At the ωB97M-V/C-PCM//B3LYP-D4 level, Ge–Si scission in SiGe by F⁻(aq) with NH$_{4}$⁺(aq) (cluster model: GeH$_{3}$-SiH$_{3}$) (3 additional explicit water molecules, 1 M preassociated etchant, direct pathway without adduct formation) (remark: this method missed its lab check; in ωB97M-V/SMD it lies below a neighboring minimum, so is no barrier from that side) shows a relative Gibbs energy of the third transition state (hydrogen transfer, 25 °C, separated reactants = 0) of 152.7 kJ mol⁻¹. According to ωB97M-V/C-PCM//B3LYP-D4, the aqueous cleavage of the Si-Si bond of SiF2-Si on an edge of a ten-atom cage cut from silicon and capped with H, as on a (100) face (a cluster model of silicon) by F⁻ with NH4⁺ (3 further explicit waters, etchant at 1 mol/L, its parts already together, associative path) (remark: this method missed its lab check; in ωB97M-V/SMD it lies below a neighboring minimum, so is no barrier from that side) has a G(TS3, Si-O forming) − G(separated reactants) at 25 °C of 39.9 kJ mol⁻¹.